InGaZnO4 in the amorphous phase, O atom (bonded to 1 In and 3 Zn; 3.74 Å from the defect) at an O vacancy holding one H (charge -1; as H on metal; the missing O was bonded to 1 In and 3 Zn; nearest metals Zn at 1.7 Å, Zn at 1.9 Å, Zn at 2.6 Å, In at 3.1 Å and Ga at 3.3 Å) by LAK on r2SCAN geometries (remark: such values missed their lab check; a learned potential made the glass; metals trap two of the electrons, and in HSE06 such forms are almost never as stable as charge +1) → ¹⁷O NMR quadrupolar coupling parameter C_Q -2.30 MHz